Compound, Case, Theory, Remark, Result
isolated neutral Fe–Sb atom pair, "CM-frame energies, classical scattering off the repulsive wall of the lowest electronic state found", scalar-relativistic CCSD(T), "not checked against measurements; less sure, as one determinant describes the pair poorly", momentum-transfer cross section (at 100 eV) 4.48 Å²; momentum-transfer cross section (at 300 eV) 2.80 Å²
isolated neutral Au–Bi atom pair, "CM-frame energies, classical scattering off the repulsive wall of the lowest electronic state found", scalar-relativistic r2SCAN, not checked against measurements, momentum-transfer cross section (at 100 eV) 6.23 Å²; momentum-transfer cross section (at 300 eV) 4.19 Å²; momentum-transfer cross section (at 1000 eV) 2.47 Å²; momentum-transfer cross section (at 3000 eV) 1.43 Å²
isolated neutral V–Sb atom pair, "CM-frame energies, classical scattering off the repulsive wall of the lowest electronic state found", scalar-relativistic ωB97M-V, not checked against measurements, momentum-transfer cross section (at 100 eV) 4.64 Å²; momentum-transfer cross section (at 300 eV) 2.82 Å²; momentum-transfer cross section (at 1000 eV) 1.45 Å²; momentum-transfer cross section (at 3000 eV) 0.755 Å²
an isolated pair of neutral Se and Sb atoms, "lowest electronic state found, classical scattering by the repulsive part of the potential, by centre-of-mass energy", scalar-relativistic PBE0, not checked against measurements, momentum-transfer cross section (at 100 eV) 4.91 Å²; momentum-transfer cross section (at 300 eV) 3.10 Å²; momentum-transfer cross section (at 1000 eV) 1.73 Å²; momentum-transfer cross section (at 3000 eV) 0.903 Å²